- K8Ag2Au2BiSb3 [#8]: revPBE (remark: doubtful: it includes the strain energy of another functional's geometry) energy of mixing ΔE_mix (reference states: K4AgAuSb2 and K4AgAuBi2, both in space group C2/m) 0.575 meV/atom